Computed values

When Re2TeSe3 (P-1) is calculated with r²SCAN+rVV10, the magnetic moment is 0.00 μB/atom.

We ran r²SCAN+rVV10 on Ti2CCl2 (R-3m) and found that its magnetic moment is 0.00 μB/atom.